Q: What does HSE give for oxygen vacancy in amorphous In–Ga–Zn–O (In:Ga:Zn = 2:1:1) (sample of 32 electron-trapping sites, Fermi energy at the conduction band edge) (remark: a learned potential made the glass; not checked against measurements)?
A: The percentage of sites whose stable charge state is 0 is 19 %.